{"compound": "Ruddlesden-Popper Ca2MnO4", "space_group": "I41/acd", "method": "r²SCAN", "magnetic moment [μB per atom]": 0.00}
{"compound": "Li2TaNbO6", "space_group": "R-3", "method": "MACE-MPA-0 (machine-learned potential)", "elastic constant C44 [GPa]": 105.3, "Poisson's ratio (Hill average)": 0.224, "longitudinal speed of sound in a polycrystal [km/s]": 6.816, "transverse speed of sound in a polycrystal [km/s]": 4.063, "elastic Debye temperature [K]": 601.6}